single Rh adatom at an A step (with a square microfacet) of Ir(111); RPBE; step attachment energy at the ascending step edge, relative to the terrace (negative if bound to the step): -1.234 eV